Simulation summary

We ran TASK on a near-interface O vacancy in SiO2/Si3N4 (2.7 Å from interface 1 in a-SiO2, coordinated by 2 Si) (remark: one site in one model; the same calculation in HSE06 missed its lab check) and found that its U_eff (q = +1) is -0.04 eV, its U_eff (q = 0) is 3.26 eV and its U_eff (q = -1) is 1.25 eV.

We ran TASK on a Si vacancy near the SiO2/Si(001) interface (model 3) (depth 4.8 Å in Si (interface 2), site coordinated by 4 Si) (remark: one site in one model; a nearby site is lower; a lower state of another sort isn't counted; the defect moves or rebonds away from this site; the carrier is trapped on other atoms nearby; not converged with the cell's size; the same calculation in HSE06 missed its lab check) and found that its U_eff (q = -1) is 0.94 eV.

We ran HISS on V_N defect in the interface region of a-Al2O3 on a-Si3N4 (0.2 Å from interface 2 in a-Si3N4, coordinated by 2 Al and 2 Si) (remark: one site in one model; the same calculation in HSE06 missed its lab check) and found that its U_eff (q = 0) is 0.71 eV.

We ran HSE06 (relaxed in HSE06) on interstitial O in amorphous InGaZnO4 (cooled at 270 K/ps) (mean over sites) (remark: a learned potential made the glass; not checked against measurements, and a related check on crystals missed) and found that its effective U of the defect is -0.54 eV.

We ran TASK on an O vacancy near the interface of amorphous SiO2 on amorphous InGaZnO4 (1.3 Å into the amorphous InGaZnO4 from interface 1, at a site bonded to 1 Ga + 2 In) (remark: one site in one model; not converged with the cell's size; a lower structure may be missing; the same calculation in HSE06 missed its lab check) and found that its U_eff (q = +1) is -1.06 eV.

We ran HISS on molecular O2 trapped interstitially in an amorphous In/Ga/Zn oxide, In:Ga:Zn = 4:2:3 (averaged over sites bordering voids) (remark: a learned potential made the glass; not checked against measurements, and a related check on crystals missed) and found that its effective U of the defect is 0.67 eV.

We ran TASK on interstitial carbon near the interfaces of SiO2 on the polar basal faces of 4H-SiC (0.6 Å into the amorphous SiO2 from interface 2, the C face, (000-1), of 4H-SiC against SiO2, bonded to 1 C + 2 O at charge +2, bonded to 1 C + 1 H + 1 O + 1 Si at charge -2) (remark: one site in one model; includes a wider rearrangement of the stack; the defect moves or rebonds away from this site; the same calculation in HSE06 missed its lab check) and found that its U_eff (q = -1) is 0.05 eV.

We ran hybrid DFT (HSE06) on a Si dangling bond (backed by two Si and one Ge) near the interface of nitrided SiO2 on Si0.75Ge0.25(110) strained to Si (1.0 Å into the Si0.75Ge0.25 from interface 2) (remark: one site in one model; this method failed its lab check on Si and SiC) and found that its U_eff (q = 0) is 0.77 eV.

We ran DFT (r2SCAN) on interstitial H near the interface of Al2O3 on As-terminated In0.5Ga0.5As(001) (in In0.5Ga0.5As at a distance of 1.3 Å from its lower As-terminated (001) interface with Al2O3 (no. 2), 1-fold As-coordinated at q = +1, 1-fold at q = -1) (remark: one site in one model; not converged with the cell's size; a charge may be bound only by the small cell; the same calculation in HSE06 missed its lab check) and found that its U_eff (q = 0) is -0.17 eV.

We ran HSE06 (relaxed in HSE06) on substitutional N at the O site in a-InGaZnO with In:Ga:Zn = 2:3:1 (on the O site with neighbors Ga (1.88 Å), Ga (2.02 Å), Zn (2.12 Å) and In (2.22 Å) in the pristine host) (remark: a learned potential made the glass; not checked against measurements, and a related check on crystals missed; one site in one model) and found that its effective U of the defect is 0.06 eV.

We ran hybrid DFT (HSE06) on As replacing In near the interface of Al2O3 on In-terminated InAs(001) (6.8 Å into the InAs from interface 1, the upper cation-terminated (001) face of InAs against Al2O3, at a site bonded to 4 As) (remark: one site in one model; this method missed its lab check) and found that its U_eff (q = +1) is 0.07 eV.

When interstitial O in amorphous Ga-Zn oxide (Ga:Zn = 1:5) (at a site where it rests at charge 0 as a peroxide ion, with O bonded to Zn at 1.93 Å, Zn at 2.08 Å, and O bonded to Zn at 1.94 Å, Zn at 1.98 Å) is calculated with DD-PBE0 (remark: a learned potential made the glass; not checked against measurements, and a related check on crystals missed; a single hole may be bound too weakly; one site in one model; includes a lasting rearrangement of the glass; a lower form of another sort isn't counted), the effective U of the defect is -1.46 eV.

We ran HISS on interstitial hydrogen near the interface between amorphous HfO2 and the underlying amorphous SiO2 (distance to interface 1 = 0.8 Å, in a-SiO2, CN(O) = 1 at q = +1, CN(Hf) = 1 at q = -1) (remark: one site in one model; includes a wider rearrangement of the stack; the H stays a proton, with its electrons on the stack's own atoms; not converged with the cell's size; the same calculation in HSE06 missed its lab check) and found that its U_eff (q = 0) is -2.73 eV.

When N on O's site in amorphous In-Ga oxide (In:Ga = 3:1) (at an O site originally bonded to Ga at 1.93 Å, Ga at 1.93 Å, In at 2.13 Å) is calculated with hybrid DFT (HSE06) (remark: a learned potential made the glass; not checked against measurements, and a related check on crystals missed; a single hole may be bound too weakly; one site in one model), the effective U of the defect is -0.56 eV.

We ran DD-PBE0 on substitutional N at the O site in amorphous Ga2O3 (O site, d(Ga–O) = 1.81, 1.89, 1.90 Å in the defect-free cell) (remark: a learned potential made the glass; not checked against measurements, and a related check on crystals missed; a single hole may be bound too weakly; one site in one model) and found that its effective U of the defect is 0.03 eV.

We ran TASK on interstitial hydrogen near the interface between Si3N4 and Si(001) (0.3 Å into Si from interface 2, 1 N bond(s) at q = +1, 1 Si bond(s) at q = -1) (remark: one site in one model; the H stays a proton, with its electrons on the stack's own atoms; the same calculation in HSE06 missed its lab check) and found that its U_eff (q = 0) is -0.78 eV.

When an O-O dimer formed by self-trapped holes (peroxide, defect charge +2) in an amorphous oxide with cation ratio In:Ga:Zn = 3:2:1 (on atoms up to a few Å from a valence-band-edge O atom initially bound to Zn at 1.90 Å and to In at 2.08 and 2.10 Å) is calculated with hybrid DFT (HSE06) (remark: a learned potential made the glass; not checked against measurements, and a related check on crystals missed; a single hole may be bound too weakly; one site in one model), the effective U of the defect is -0.57 eV.

We ran HISS on an O vacancy near the interface of amorphous HfO2 on amorphous InGa3Zn2O8 (4.1 Å into the amorphous InGa3Zn2O8 from interface 1, at a site bonded to 1 Ga + 2 In) (remark: one site in one model; a nearby site is lower; a lower structure may be missing; the same calculation in HSE06 missed its lab check) and found that its U_eff (q = +1) is -0.46 eV.

When an H interstitial near the interface of fully strained Al0.25Ga0.75N on GaN(0001) (in the GaN layer, 2.7 Å from its Ga-polar (0001) boundary with Al0.25Ga0.75N (interface 1), +1 state bonded to 1 N, -1 state to 3 Ga) is calculated with TASK (remark: one site in one model; its depth differs with its charge; the same calculation in HSE06 missed its lab check), the U_eff (q = 0) is -1.94 eV.

When interstitial O in amorphous In-Zn-O with an In/Zn atomic ratio of 5/1 (at a site where it rests at charge 0 as a peroxide ion, with O bonded to In at 2.31 Å, In at 2.36 Å, In at 2.42 Å, and O bonded to Zn at 2.06 Å, In at 2.20 Å, In at 2.39 Å) is calculated with hybrid DFT (HSE06) (remark: a learned potential made the glass; not checked against measurements, and a related check on crystals missed; a single hole may be bound too weakly; one site in one model; a lower form of another sort isn't counted), the effective U of the defect is -1.29 eV.

We ran DFT (r2SCAN) on interstitial hydrogen near the interface between amorphous HfO2 and the underlying amorphous InGaZn4O7 (d = 2.7 Å from interface 1 into a-HfO2, bonding: 1 O (q = +1), 1 Ga + 1 Zn (q = -1)) (remark: one site in one model; its depth differs with its charge; the same calculation in HSE06 missed its lab check) and found that its U_eff (q = 0) is -4.19 eV.

We ran HSE06 (relaxed in HSE06) on interstitial O2 in amorphous In-Zn-O (In:Zn = 1:2) (at a site beside a void where it rests at charge 0 as a triplet O2 molecule, with O bonded to In at 2.52 Å, In at 2.55 Å, and O bonded to Zn at 2.49 Å) (remark: a learned potential made the glass; not checked against measurements, and a related check on crystals missed; one site in one model; includes a lasting rearrangement of the glass) and found that its effective U of the defect is 0.03 eV.

We ran DFT (r2SCAN) on interstitial O in amorphous In-Ga-O with an In/Ga atomic ratio of 1/1 (at a site where it rests at charge 0 as a peroxide ion, with O bonded to In at 2.24 Å, In at 2.39 Å, In at 2.63 Å, and O bonded to In at 2.13 Å, In at 2.17 Å, Ga at 2.34 Å) (remark: a learned potential made the glass; not checked against measurements, and a related check on crystals missed; a single hole may be bound too weakly; one site in one model; a lower form of another sort isn't counted) and found that its effective U of the defect is -0.42 eV.

When self-trapped holes (a peroxide at charge +2) in amorphous In-Ga-Zn oxide (In:Ga:Zn = 2:1:1) (on atoms within a few Å of an O site at the top of the valence band, originally bonded to Ga at 1.94 Å, Zn at 1.95 Å, In at 2.06 Å) is calculated with DD-PBE0 (remark: a learned potential made the glass; not checked against measurements, and a related check on crystals missed; a single hole may be bound too weakly; one site in one model), the effective U of the defect is -0.86 eV.

We ran DFT (r2SCAN) on interstitial H near the interface of SiO2 on the polar faces of Al0.25Ga0.75N (4.8 Å into the Al0.25Ga0.75N from interface 2, the N face, (000-1), of Al0.25Ga0.75N against SiO2, bonded to 1 N at charge +1, bonded to 2 Al + 1 Ga at charge -1) (remark: one site in one model; the same calculation in HSE06 missed its lab check) and found that its U_eff (q = 0) is -1.92 eV.

We ran hybrid DFT (HSE06) on a Si vacancy near the interface of pseudomorphic Si0.5Ge0.5 on Si(001) (0.7 Å into the Si0.5Ge0.5 from interface 1, at a site bonded to 2 Ge + 2 Si) (remark: one site in one model; this method missed its lab check) and found that its U_eff (q = -1) is 0.27 eV.

When interstitial O2 in amorphous In-Ga-O (In:Ga = 1:2) (void-adjacent site, q = 0 geometry: triplet O2, d(O–In) = 2.61 Å, no metal bond on the second O) is calculated with DFT (r2SCAN) (remark: a learned potential made the glass; not checked against measurements, and a related check on crystals missed; one site in one model), the effective U of the defect is 0.23 eV.

We ran DD-PBE0 on interstitial O2 in amorphous In-Ga-O (In:Ga = 2:1) (site bordering a void, geometry at charge 0: spin-triplet O2, both O atoms without metal bonds) (remark: a learned potential made the glass; not checked against measurements, and a related check on crystals missed; one site in one model; includes a lasting rearrangement of the glass) and found that its effective U of the defect is -0.18 eV.

We ran hybrid DFT (HSE06) on V_O defect in the interface region of a-Hf0.5Zr0.5O2 on a-SiO2 (5.6 Å from interface 1 in a-Hf0.5Zr0.5O2, coordinated by 3 Zr) (remark: one site in one model; not converged with the cell's size; a lower structure may be missing; this method missed its lab check) and found that its U_eff (q = +1) is 0.24 eV.

We ran HISS on interstitial O in amorphous In-Zn-O with an In/Zn atomic ratio of 1/3 (at a site where it rests at charge 0 as a peroxide ion, with O bonded to Zn at 1.98 Å, In at 2.18 Å, and O bonded to Zn at 1.94 Å, Zn at 2.08 Å, In at 2.27 Å) (remark: a learned potential made the glass; not checked against measurements, and a related check on crystals missed; a single hole may be bound too weakly; one site in one model; includes a lasting rearrangement of the glass) and found that its effective U of the defect is -1.00 eV.

We ran TASK on interstitial oxygen near the interface between amorphous Al2O3 and the underlying amorphous InGaZnO4 (2.3 Å into the amorphous Al2O3 from interface 1, bonded to 1 Al + 1 In + 1 O at charge +1, bonded to 2 Al + 1 In at charge -2) (remark: one site in one model; includes a wider rearrangement of the stack; the defect moves or rebonds away from this site; not converged with the cell's size; the same calculation in HSE06 missed its lab check) and found that its U_eff (q = 0) is 0.53 eV and its U_eff (q = -1) is 0.11 eV.

We ran hybrid DFT (HSE06) on oxygen interstitial (O_i) in a-In-Ga-Zn-O with In:Ga:Zn = 4:1:1 (at a site where it rests at charge 0 as a peroxide ion, with O bonded to Ga at 1.94 Å, Zn at 2.11 Å, In at 2.47 Å, and O bonded to In at 2.25 Å, In at 2.29 Å) (remark: a learned potential made the glass; not checked against measurements, and a related check on crystals missed; a single hole may be bound too weakly; one site in one model) and found that its effective U of the defect is 0.19 eV.